{"formula": "surface reaction SiH3N(CH3)2* → N(CH3)2* + SiH3* over Si-terminated C54-phase TiSi2(111) pre-covered by 4.4 adsorbed CH3CH(CH3)O per square nanometre", "case": "1.36 nm² cell", "xc": "rev-vdW-DF2", "remark": "the layer has a lower arrangement that the search missed; the surface itself rearranges; counts from the reactant's rearranged layer; the top may be too high, as its layer is in a higher form than the reactant's; the search may have missed a lower arrangement of the layer", "breaking N-Si bond distance at the TS [angstrom]": 2.59, "imaginary frequency of the transition state (magnitude, rigid slab) [cm^-1]": 205, "net adsorbate charge at the transition state from Bader analysis [e]": -0.78, "ZPE difference between transition state and initial state [eV]": 0.02}